DFT results

With r2SCAN+rVV10, we obtain for a surface O atom (bonded to Si, and to V of the adsorbate; level with the adsorbate-free surface's top heavy atom) beside the adsorbed product of the step O-VOCl2* + H → O-VOCl* + HCl (earlier: VOCl3 binds at O-H and loses Cl as HCl) on (101) surface of α-cristobalite SiO2 with a single-silanol density of 4.9 nm⁻² (coverage 0.61 per nm²) (remark: the product may have lower forms) an oxygen–silicon bond length of 1.62 Å and an O–V bond length to the adsorbate of 1.81 Å.